With PET-OMat-S+D3(BJ) (machine-learned potential), we obtain for GaIn5P6 (No. 115) ([001] axis strained uniaxially by +2%) an E_strained − E_unstrained of 1.826 meV/atom and an axial stress under uniaxial loading (tensile positive) of 1.232 GPa.